Computed values

Co3In2O8 in C2/m by r2SCAN+U → net magnetic moment μ 0.08 μ_B/atom
PdCuZn in I4mm by DFT (r2SCAN) → optical reflectivity R at 450 nm 56 %, optical reflectivity R at 550 nm 62 %, optical reflectivity R at 633 nm 66 %, optical reflectivity R at 650 nm 68 %
TlBeBr3 in C2/m by r2SCAN+rVV10 → electric field gradient Vzz at Tl 5.20 ×10²¹ V/m², ηQ(Tl) 0.80, electric field gradient Vzz at Be -0.198 ×10²¹ V/m², ηQ(Be) 0.82, unsigned quadrupole coupling constant (QCC) of Be 0.254 MHz, highest NQR transition frequency for Be 0.140 MHz
ScMg3Pt12 in P4/mmm by DFT (r2SCAN) → nearest-neighbour bond length d(Mg–Pt) 2.77 Å, closest Pt–Pt contact distance 2.78 Å, nearest-neighbour bond length d(Sc–Pt) 2.79 Å